Computed values

Calculations on orthorhombic AlGa2P2As (space group Fmmm, No. 69) with DFT-r2SCAN yield a volume of 17.2 Å³/atom. With DFT-HSE06, we obtain for a (11-20) slab of trigonal ScAcTeO6 (space group P312, No. 149) (slab thickness = 8.0 Å) a surface energy of 1.29 J/m2. With DFT-HSE06, we obtain for monoclinic In6Rh7PtSc2 (space group Pm, No. 6) an energy of formation of -0.87 eV/atom. Calculations on the In(Mo) defect in trigonal MoMgF6 (space group P-31c, No. 163) (1 out of 6) with PBEsol+U yield a net spin moment of the cell of 9 μB and a largest spin moment on one atom of 1.543 μB. With PBEsol+DMFT, we obtain for a neutral C interstitial in Ni3C (space group P6322) (24-atom cell) a largest lasting moment of a d shell in the paramagnet of 0.062 μB and a largest instantaneous moment of a d shell of 1.070 μB. With PET-OMat-S (machine-learned potential), we obtain for a (001) slab of monoclinic TiHf2C2 (space group C2/m, No. 12) (slab thickness = 11.7 Å) a surface energy of 1.79 J/m2. With MN15-L, we obtain for HfB2 (space group P-3m1) a density of states within about 0.4 eV of the Fermi level of 0.086 states/eV per atom. With PBEsol+DMFT, we obtain for a (001) slab of monoclinic NbTiSi4 (space group C2/m, No. 12) (slab thickness = 14.3 Å) a largest lasting moment of a d shell in the paramagnet of 0.177 μB, a largest instantaneous moment of a d shell of 1.740 μB and a mass enhancement of the quasiparticles of 1.096. Calculations on the Nb(Au) defect in A15 AuTa3 (1 out of 8) with r2SCAN+SOC yield a substitution energy of -0.33 eV. With HISS, we obtain for the In(Ti) defect in monoclinic Pd3Ti2 (space group C2/m, No. 12) (1 out of 12) a density of states within about 0.4 eV of the Fermi level of 0.441 states/eV per atom. Calculations on Co substituting for Ni in Sr2NiCuSb2 (space group P-6m2) (1 in 4) with DFT-r2SCAN yield a spin polarisation near the Fermi level of -19.70 %, a net spin moment of the cell of 2.393 μB and a largest spin moment on one atom of 1.947 μB. Calculations on a (110) slab of orthorhombic Ni3La3Ge2 (space group Cmcm, No. 63) (slab thickness = 7.8 Å) with DFT (LDA) (remark: doubtful: it includes the strain energy of another functional's geometry) yield a surface energy of 1.18 J/m2. With DFT-r2SCAN, we obtain for Al substituting for Ni in NbNiB2 (space group Pnma) (12.5% Al) a lattice constant a of 6.061 Å, a lattice constant b of 3.117 Å, a lattice constant c of 8.177 Å, a mean distance from the doped site to its 5 nearest neighbours of 2.170 Å and a change in volume per atom of 1.039 %. With rVV10, we obtain for a two-dimensional structure of monoclinic Hf2S3Te (space group Pm, No. 6) (1 layer thick) an energy of formation of -1.36 eV/atom. Calculations on a (001) slab of monoclinic Pb3S2Br2 (space group C2/m, No. 12) (slab thickness = 7.6 Å) with DFT-PBEsol yield an electron affinity of 3.85 eV. With DFT-r2SCAN, we obtain for a (110) slab of orthorhombic AlGaNP (space group Pmc21, No. 26) (slab thickness = 6.1 Å) an ionization energy of 5.88 eV.